Compound & Symmetry & System & Method & Remark & Result \\
\hline
MnCo7 & P-6m2 & - & PBEsol & doubtful & isotropic shear modulus μ (Hill approximation) 128.8 GPa; modulus of elasticity (Hill average) 325.1 GPa; second-order elastic constant C$_{11}$ 409.1 GPa; second-order elastic constant C$_{12}$ 158.0 GPa; second-order elastic constant C$_{13}$ 115.0 GPa; second-order elastic constant C$_{33}$ 451.4 GPa \\
Ru$_2$PtPdNi$_4$ & Pmm2 & - & MACE-MPA-0 (machine-learned potential) & - & lowest Γ-point phonon frequency excluding acoustic modes (imaginary reported as negative) 94.76 cm^-1 \\
Sr$_4$GaSi$_3$ & Pmm2 & -1% [001] uniaxial strain & MS-B86bl & - & electronic DOS in a window of about ±0.2 eV centered on the Fermi energy 0.275 states/eV per atom \\
Ba$_3$GeO & Pm$\bar{3}$m & - & rSCAN & - & cell volume per atom 31.4 A^3/atom \\
Ti$_6$CuP$_2$ & P$\bar{6}$2m & - & TM & - & cell volume per atom 14.8 A^3/atom \\
La$_4$LuZr$_3$Bi$_2$Sb$_2$ & C2 & - & PET-OMat-S (machine-learned potential) & - & cell volume per atom 29.4 A^3/atom \\
Pt$_5$NiPdSi$_2$ & I$\bar{4}$m2 & (001) biaxial strain, ε = +1% & PET-MAD-S 1.6 (machine-learned potential) & - & E$_{strain}$ 2.607 meV atom⁻¹; mean in-plane stress (negative in compression) 2.543 GPa \\
Pb$_7$S$_2$Se$_2$Te$_3$ & C2/m & - & PET-OMat-S (machine-learned potential) & - & lowest Γ-point phonon frequency excluding acoustic modes (imaginary reported as negative) -32.90 cm^-1 \\
Y$_3$InN$_2$ & P6$_3$/mmc & at 4 gigapascals & r2SCAN & - & ΔV/V -3.389 % \\
Co$_5$Ir & P4/mmm & (001) biaxial strain, ε = -0.5% & r2SCAN & - & electronic DOS in a window of about ±0.2 eV centered on the Fermi energy 0.842 states/eV per atom; spin polarization near E$_F$ -59.42 %; largest atomic spin magnetic moment 2.006 Bohr magnetons \\
VBr$_2$Cl & Ama2 & - & LDA & - & electronic DOS in a window of about ±0.2 eV centered on the Fermi energy 0.786 states/eV per atom; spin polarization near E$_F$ 78.35 %; largest atomic spin magnetic moment 1.497 Bohr magnetons \\
Ru$_5$Ni$_3$ & Im$\bar{3}$m & - & HISS & - & magnetization M 0.61 Bohr magnetons per atom \\
Cr$_2$NiSn$_3$ & Cmmm & - & HSE06 & doubtful & ΔH$_f$ 0.00 eV/atom \\
CsNa$_2$P & Fm$\bar{3}$m & - & OFR2 & - & harmonic mean of the directional hole effective masses 0.344 mₑ \\
W$_5$Co & Cmmm & - & HSE06 & - & cell volume per atom 15.2 A^3/atom \\
InSiP & R3m & - & PBEsol & doubtful & electron effective mass m* 0.18 mₑ \\